crystal & case & functional & remark & min E$_{seg}$ vs. substitutional solute in bulk TiSi$_{2}$ (E$_{seg}$ < 0: segregation favored) [eV] \\
\hline
Ta substituting for Si at the (011) twin boundary in C54 TiSi2 & one solute atom per 1.13 nm², with a the shortest axis and c the longest & RPBE & not checked against measurements & -0.13 \\